An O atom (bonded to 2 In and 1 Ga; 3.16 Å from the defect) at interstitial H (charge +1; as a hydroxyl; nearest metals Ga at 2.3 Å, In at 2.5 Å, Zn at 2.5 Å, In at 2.8 Å and In at 3.4 Å) in amorphous form of InGaZnO4 was studied in r2SCAN meta-GGA (remark: such values missed their lab check; a learned potential made the glass; includes a lasting rearrangement of the glass), where its ¹⁷O C_Q equals -5.02 MHz and its η (EFG) equals 0.63. Within LAK on r2SCAN geometries, an O atom (bonded to 2 In and 2 Ga; 2.46 Å from the defect) at an O vacancy holding one H (charge -1; as H on metal; the missing O was bonded to 1 In and 2 Ga; nearest metals Ga at 1.6 Å, In at 1.7 Å, Ga at 2.1 Å, Ga at 3.2 Å and Ga at 3.8 Å) in amorphous oxide of In and Ga in the atomic ratio 1:2 (remark: such values missed their lab check; a learned potential made the glass; metals trap two of the electrons, and in HSE06 such forms are almost never as stable as charge +1) is found to have a ¹⁷O C_Q of -2.51 MHz. Within HSE06 on r2SCAN+rVV10 geometries, Zn-doped m-ZrO2 (P21/c), 3.12 cat% Zn, with 1.56% compensating O vacancies (epitaxially strained to the (001) plane of the polar phase at +2% biaxial strain, in its own lowest-energy orientation, single Zr31ZnO63 SQS) (remark: not checked against measurements) is found to have a computed bandgap energy (counting any defect levels) of 5.28 eV. Within HSE06 on r2SCAN geometries, InN (space group P63mc) doped with 2.0×10²¹ cm⁻³ Si (6.25% of the In sublattice) (regularly spaced neutral dopants, constrained to the pristine r2SCAN cell, no SO coupling) (remark: this method missed its lab check) is found to have a computed ΔEg (undoped host, same electron density, jellium background) of -0.182 eV, a shift of the absorption edge to higher energy in the dopant-free host with the same number of extra electrons in jellium of 2.281 eV, a Drude effective mass of the pure host with as many conduction electrons on a homogeneous positive background of 0.514 m_e and an unscreened ωp of the jellium-compensated pristine host at equal electron concentration of 2.32 eV. An O atom (bonded to 2 In and 1 Zn; 3.73 Å from the defect) at an O vacancy (charge 0; the missing O was bonded to 1 In and 2 Ga; nearest metals In at 1.4 Å, Ga at 1.8 Å, Ga at 2.3 Å, In at 3.5 Å and In at 3.5 Å) in amorphous multicomponent oxide with In, Ga and Zn cations in a mole ratio of 3:1:1 was studied in r2SCAN meta-GGA (remark: not checked against measurements; a learned potential made the glass; it may ionize in a larger cell; with the core hole its sign may differ), where its initial-state O 1s core-level binding energy shift relative to the O average in the defect-free film equals -0.22 eV and its O 1s binding energy shift without final-state effects, relative to the same atom in the absence of the defect equals 0.01 eV. In substituting for Hf complexed with S substituting for O (In_Hf–S_O) in m-hafnia (ground-state configuration in each charge state) was studied in HSE06 hybrid DFT (remark: not checked against measurements), where its minimum eigenvalue of the elastic dipole tensor P(q = +1), electron chemical potential at the VBM (positive for a defect that expands the host) equals 7.0 eV, its intermediate principal value of the force dipole tensor (elastic dipole, positive for dilation of the crystal) in the +1 charge state, EF at the valence band top equals 15.8 eV and its largest elastic dipole eigenvalue at charge +1, Fermi energy at the valence-band maximum (positive if the lattice expands) equals 20.2 eV. Titanium on the gallium sublattice at the Ga-core 30° Shockley partial dislocation in cubic GaAs (gallium arsenide) (No. 216) (Burgers vector 1/6⟨112⟩, line along ⟨110⟩, glide plane (111), core structure: glide set, with its core atoms paired along the line, one defect per 16.0 Å of line) was studied in r2SCAN meta-GGA (remark: this method missed its lab check in Si), where its defect–dislocation interaction energy, attraction counted as positive, Fermi energy 0.18 eV above the valence band edge equals 0.55 eV and its defect–dislocation interaction energy, attraction counted as positive, Fermi energy 0.88 eV above the valence band edge equals 0.41 eV. An ordered monolayer of the amine C10H6F17N (R-NH2 → RNH2*, R = 1H,1H,2H,2H-perfluorodecyl) on bare tetragonal SrTiO3(001), SrO-ended (packing density 1.65 molecules/nm², 1 per supercell) was studied in rev-vdW-DF2 (remark: this kind of calculation missed its lab check; such changes were mostly too negative), where its ΔΦ (vacuum level shift, no band bending) equals 0.10 eV. Within r2SCAN meta-GGA, F_i defect in amorphous In-Ga-Zn oxide, cation ratio In:Ga:Zn = 1:1:2 (defect charge -1, F in its fluoride (−1) form, bound to In (2.19 Å, 2.20 Å) and Zn (2.27 Å)) (remark: a learned potential made the glass) is found to have an ω_max of the defect (harmonic, host fixed) of 345 1/cm and a Bader charge on that F atom of -0.80 e. Mg incorporated on the Si sublattice where Si-terminated CoSi2(111) meets β-Si3N4(0001) in a coincidence lattice (solute occupying an Si site 0.7 Å from the interface plane, one per 0.49 nm², surface cells matched 4:1, rotated by 0°, Si3N4 strained -1.2% and -1.2%) was studied in r2SCAN meta-GGA (remark: not checked against measurements; an idealized interface, with no sites tried inside the Si3N4; depends on the coverage, as the cell is narrow), where its ΔE_seg from a substitutional site in bulk CoSi2 (negative = attractive) equals -0.60 eV. orthorhombic HfAu3 (No. 59) (with lattice parameters ordered a < b) was studied in r2SCAN + spin-orbit coupling + Boltzmann transport (remark: the same calculation in r2SCAN missed its lab check), where its ρa(373 K), phonon-limited equals 30.9 μΩ-cm, its phonon-limited electrical resistivity along b at 373 K equals 21.5 μΩ-cm, its phonon-limited electrical resistivity along c at 373 K equals 49.1 μΩ-cm and its ρph,avg at 373 K (average over directions) equals 30.2 μΩ-cm. B-La co-doped wurtzite AlN with 4.17% B and 4.17% La on the cation sites (stress-free, one Al44B2La2N48 SQS, most favourable unconstrained ferroelectric reversal path identified in a cell of 48 f.u.) was studied in DFT-LDA (remark: not checked against measurements), where its switching barrier Eb equals 76.5 meV per formula unit. Within LAK on r2SCAN geometries, an O atom (bonded to 2 In and 2 Zn at 2.02 to 2.26 Å) in amorphous multicomponent oxide with In, Ga and Zn cations in a mole ratio of 10:1:1 (quenched, defect-free, sample ID 6) (remark: such values missed their lab check; a learned potential made the glass; the sign means little, as η is near 1) is found to have a ¹⁷O C_Q of -1.91 MHz. Within RPBE on r2SCAN+rVV10 geometries, single V atom on freestanding 1T-ZrS2 monolayer with two S vacancies at nearest sites on opposite faces (remark: the same calculation in r2SCAN+rVV10 missed its lab check; includes a lasting relaxation of the sheet; the empty opening is metastable) is found to have a binding strength at the deepest site, measured from the isolated atom (positive if bound) of 3.97 eV, an energy at the penetration transition state, referenced to the free atom of -2.50 eV, a lowest-energy-site energy with respect to an adatom on the pristine monolayer of -0.30 eV and a transition-state energy of through-layer migration, adatom on the pristine layer as reference of 1.17 eV. the reaction Co(tmeda)Cl2* → Co(CH3N(CH2)CH2CH2N(CH3)CH3)Cl2* + H* on Si-terminated CoSi2(111) precovered with 8.1 Cl per nm² (1.49 nm² cell, tmeda: tetramethylethylenediamine) was studied in RPBE//rev-vdW-DF2 (remark: the barrier may be far too high, as the path may not begin at the reactant's lowest pose; the surface itself rearranges), where its transition-state energy referenced to the vapor-phase reactant equals 3.39 eV. Within HSE06 on r2SCAN geometries, a Ga atom (bonded to 5 O; 2.53 Å from the defect) at an O vacancy (charge +2; the missing O was bonded to 1 In and 2 Ga; nearest metals Ga at 2.5 Å, In at 2.7 Å, In at 3.4 Å, Ga at 3.6 Å and Ga at 3.7 Å) in amorphous oxide of In and Ga in the atomic ratio 1:5 (remark: such values missed their lab check; a learned potential made the glass; includes a lasting rearrangement of the glass) is found to have a C_Q (e²qQ/h) of ⁷¹Ga of 35.4 MHz. Interstitial Co in α-Al2O3 (R-3c) (charge +1, spin 1, about S6 symmetry, nucleus: Co with 6 O at 2.05 Å and 2 Al at 2.18 Å, part of the defect and with the most spin) was studied in HSE06 hybrid DFT (remark: transition-metal guests' couplings missed their lab check; the orbital term is left out, and may be large), where its ⁵⁹Co isotropic hyperfine parameter a equals -189 MHz and its axial part (A∥ − A_iso)/2 of the ⁵⁹Co hyperfine coupling equals -22.9 MHz. Within HSE06 hybrid DFT, Cl on O's site in amorphous In-Ga-Zn oxide (In:Ga:Zn = 3:2:1) (mean over sites) (remark: a learned potential made the glass; not checked against measurements) is found to have an O vacancy filling energy relative to ½Cl2 (q = +2 empty, q = +1 filled, EF at the CBM, negative if exothermic) of -1.95 eV. Within LC-ωPBE-D3(BJ)/SMD//B3LYP-D4, the wet-etch step in which aqueous HF2⁻ breaks the Al-N bond of the AlN cluster model Al(OH)F(H2O)-NHAl(OH)2(H2O) (3 additional explicit water molecules, 1 M etchant, pathway in which the metal first binds the incoming group) (remark: this method missed its lab check; the change with temperature is unreliable; rough, as its top isn't a saddle; the metal has fewer neighbors than in many solids, so may react far more easily than its film; the metal may hold too few waters; ωB97M-V's barriers on metals are below measured ones; forms with a further bridge, which can be much lower, were left out) is found to have a log10 of the reaction rate per bond in 1/s from the Eyring equation at 80 °C with 1 M etchant of 6.3. Within ωB97M-V//ωB97X-D3(BJ), Rh(CH2CHCH2)(CO) + SiH2Cl2 → Rh(CH2CHCH2)(SiH2Cl)Cl(CO) (gas phase, oxidative addition) (remark: this method missed its lab check on transition metals' reaction enthalpies; an atom bridges the metal and another atom in the product) is found to have an enthalpy change of the reaction at 298 K of -104.4 kJ/mol, a Gibbs free energy of the products relative to the reactants at 100 °C and 1 bar of -38.1 kJ/mol, a Gibbs free energy of the products relative to the reactants at 200 °C and 1 bar of -19.9 kJ/mol, a Gibbs free energy of the products relative to the reactants at 300 °C and 1 bar of -1.7 kJ/mol and a Gibbs free energy of the products relative to the reactants at 400 °C and 1 bar of 16.2 kJ/mol. Within optB88-vdW//rev-vdW-DF2, the ligand-release step Mo((CH3)3CN)2(N(CH3)2)2_ads → Mo((CH3)3CN)(N(CH3)2)2_ads + (CH3)3CN_ads on Si-precovered Mo(321) (5.4 Si per nm²) (surface cell area 1.67 nm²) (remark: the same calculation in rev-vdW-DF2 missed its lab check on clean surfaces' barriers; the clean surface's value is doubtful) is found to have a ΔΔE_TS (covered − clean, each vs. gas phase) of 2.26 eV. Within RPBE on r2SCAN geometries, vacancy-mediated Cr diffusion in trigonal Ni2Al3 (No. 164) (on the Al sublattice, in a pair with one Al vacancy) (remark: not checked against measurements) is found to have a solute–vacancy binding energy (positive = attractive) of 0.05 eV. the reaction SiH2I2* → SiHI2* + H* on Si-terminated TaSi2(10-12) precovered with 3.9 N(CH3)2 per nm² (1.53 nm² cell) was studied in rev-vdW-DF2 (remark: this method missed its lab check on clean surfaces' barriers; an adsorbed state may be short-lived; it may split as it lands; the layer rearranges into a higher form than its reference, and a lower one may exist; the barrier may be far too high, as the top wasn't joined to the reactant; no saddle, as the path falls straight to the products), where its proposed-path barrier height above the adsorbed initial state equals 0.63 eV. polar Pca2₁ ZrO2 containing Ga on 12.5% of cation sites together with compensating O-site vacancies on 3.12% of O sites (epitaxially strained to the (001) plane of the polar phase at +2% biaxial strain, in its own lowest-energy orientation, single Zr28Ga4O62 SQS) was studied in r2SCAN+rVV10 (remark: the best-oriented polar phase is strongly distorted), where its volume per cation equals 34.42 Å³ and its mean in-plane stress (tensile positive) equals 4.8 GPa.